Computed values

At the HSEsol level, Al-site Na (Na_Al) in alpha-alumina in #167 (in its lowest form at each charge) (remark: not checked against measurements) shows an E(-/2-) - E_VBM of 1.49 eV, a dε(-1/-2)/dP, referenced to the VBM of 2 meV/GPa and a pressure coefficient of EC − ε(-1/-2) of 47 meV/GPa.
According to hybrid DFT (HSE06), interstitial Pt inside the layer in free-standing monolayer 1T-PtSe2 (remark: the same atoms are lower as another defect; such values missed their lab check) has an E(+/0) - E_VBM of 0.37 eV, an E_CBM - E(+/0) of 1.61 eV, an ε(+1/0) vs. vacuum of -5.76 eV, an E(0/-) - E_VBM of 1.57 eV, an E_CBM - E(0/-) of 0.41 eV and an ε(0/-1) vs. vacuum of -4.56 eV.
According to rev-vdW-DF2, O on As's site in free-standing monolayer arsenene (buckled honeycomb) (remark: such values missed their lab check) has an E(+/0) - E_VBM of -0.10 eV, an E_CBM - E(+/0) of 1.66 eV, an ε(+1/0) vs. vacuum of -5.59 eV, an E(0/-) - E_VBM of 1.25 eV, an E_CBM - E(0/-) of 0.31 eV and an ε(0/-1) vs. vacuum of -4.24 eV.
At the HISS level, a Si vacancy (V_Si) in zinc-blende silicon carbide (net spin 0 μB at charge 0 and 1 μB at charge -1, in a metastable form at charge -1) (remark: the spin is unsure; may be a broken-symmetry spin state; this method missed its lab check) shows an E(0/-) - E_VBM of 2.09 eV and an E_CBM - E(0/-) of 0.67 eV.
According to DD-RSH-CAM, Sr-site Cu (Cu_Sr) in cubic strontium titanate (remark: less sure for a partly filled d or f shell; this method missed its lab check) has an E(+/0) - E_VBM of 0.62 eV, an E_CBM - E(+/0) of 3.64 eV, an E(0/-) - E_VBM of 3.70 eV and an E_CBM - E(0/-) of 0.57 eV.
According to hybrid DFT (HSE06), N-site Si (Si_N) in zinc-blende boron nitride (remark: the host's gap may be too narrow; not checked against measurements) has an E(0/-) - E_VBM of 2.79 eV and an E_CBM - E(0/-) of 3.00 eV.
According to DD-r2SCAN, the C-vacancy pair (C_N–V_N) in aluminum nitride (in its lowest form at each charge) (remark: its two charges lie on unlike sites or axes; not checked against measurements) has an E(2+/+) - E_VBM of 1.78 eV, a dε(+2/+1)/dP, referenced to the VBM of -33 meV/GPa and a pressure coefficient of EC − ε(+2/+1) of 77 meV/GPa.
According to DFT (r2SCAN), a vacancy of Hf in HfO2 in Pca21 (in its lowest form at each charge) (remark: a doubtful state; not checked against measurements) has an E(2-/4-) - E_VBM of 1.12 eV, a dε(-2/-4)/dP, referenced to the VBM of 17 meV/GPa and a pressure coefficient of EC − ε(-2/-4) of -5 meV/GPa.
At the DD-RSH-CAM level, F-site Si (Si_F) in rhombohedral yttrium oxyfluoride in #166 (remark: a charge may not be stable; the host's gap may be too wide) shows an E(-/2-) - E_VBM of 6.65 eV, an E_CBM - E(-/2-) of 1.88 eV, an E(2-/3-) - E_VBM of 6.84 eV and an E_CBM - E(2-/3-) of 1.69 eV.
According to hybrid DFT (HSE06), O-site As (As_O) in HZO in #4 (an ordered alloy, on the 2a site with 2 Zr + 1 Hf + 1 O neighbours at a mean 2.21 Å) (remark: an unsure finite-size correction; the host's gap may be too narrow; not checked against measurements) has an E(7+/5+) - E_VBM of 1.99 eV and an E_CBM - E(7+/5+) of 3.75 eV.
According to hybrid DFT (HSE06), W-site Ce (Ce_W) in 2H-tungsten disulfide in #194 (remark: less sure for a partly filled d or f shell; not checked against measurements) has an E(-/2-) - E_VBM of 0.75 eV and an E_CBM - E(-/2-) of 0.84 eV.
According to hybrid DFT (HSE06), substitutional N at the O site in a-InGaZnO with In:Ga:Zn = 1:4:1 (at an O site originally bonded to Zn at 1.96 Å, Zn at 1.98 Å, Ga at 2.02 Å, In at 2.17 Å) (remark: a learned potential made the glass; not checked against measurements, and a related check on crystals missed; one site in one model; includes a lasting rearrangement of the glass) has an E(+/-) - E_VBM of 2.01 eV.
According to r2SCAN+rVV10 with spin–orbit coupling, interstitial Ga inside the layer in free-standing monolayer GaS (remark: such values missed their lab check) has an E(2+/+) - E_VBM of -0.90 eV, an E_CBM - E(2+/+) of 3.70 eV and an ε(+2/+1) vs. vacuum of -7.39 eV.
At the DD-RSH-CAM + a hydrogenic model with r2SCAN's band mass level, O-site Br (Br_O) in magnesium oxide (remark: the host's gap may be too wide; this method missed its lab check) shows an E(+/0) - E_VBM of 8.47 eV and an E_CBM - E(+/0) of 0.05 eV.
According to hybrid DFT (HSE06), a Si antisite on the N site (Si_N) in beta-silicon nitride in #176 (in its lowest form at each charge) (remark: its two charges lie on unlike sites or axes; not checked against measurements) has an E(+/-) - E_VBM of 3.23 eV, a dε(+1/-1)/dP, referenced to the VBM of -11 meV/GPa and a pressure coefficient of EC − ε(+1/-1) of 25 meV/GPa.
According to DD-RSH-CAM, Ag on Sn's site in rutile SnO2 in P42/mnm (remark: less sure for a partly filled d or f shell; the host's gap may be too wide) has an E(+/0) - E_VBM of 1.46 eV, an E_CBM - E(+/0) of 2.68 eV, an E(0/-) - E_VBM of 1.85 eV, an E_CBM - E(0/-) of 2.29 eV, an E(-/2-) - E_VBM of 3.45 eV and an E_CBM - E(-/2-) of 0.69 eV.